First-principles data

With r2SCAN+rVV10, we obtain for CaMgPBr (space group R-3m) an electron density of states mass of 1.5 m_e, an effective density of conduction states at 300 K of 4.4e+19 per cm³, a distance to the next conduction band of 0.50 eV, a hole mass of 1.4 m_e, a hole density of states mass of 3.1 m_e and an effective density of valence states at 300 K of 1.4e+20 per cm³.

Calculations on GaRh2CaP (space group I4mm) with r2SCAN yield a volume of 16.9 Å³/atom.

With r2SCAN, we obtain for NiLa2Ba (space group R3m) an electrons per atom (filled shells, Ni 3d) of 8.8 and a band centre from the Fermi level (filled shells, Ni 3d) of -2.44 eV.

Calculations on NbTiBaNaO6 (space group F-43m) with r2SCAN yield an electrons per atom (filled shells, Ba 5p) of 5.9, a band centre from the valence band top (filled shells, Ba 5p) of -10.06 eV, an electrons per atom (filled shells, Ti 3d) of 2.0, a band centre from the valence band top (filled shells, Ti 3d) of -3.21 eV, an electrons per atom (filled shells, Nb 4d) of 2.6 and a band centre from the valence band top (filled shells, Nb 4d) of -3.69 eV.

With r2SCAN, we obtain for CuPd5Mg2 (space group Pbam) a mean interband ε2 from 800 to 2500 nm of 35.

Calculations on SrCaZn2Si2 (space group P-3m1) with r2SCAN yield a bulk modulus of 58 GPa.

With r2SCAN, we obtain for U3Cu4Ge4 (space group Immm) an energy of formation of -0.37 eV/atom.

With HSE06, we obtain for C7H15NO10Zn (space group P-1) a calculated least direct gap of 4.69 eV and a calculated band gap with spin-orbit coupling of 4.60 eV.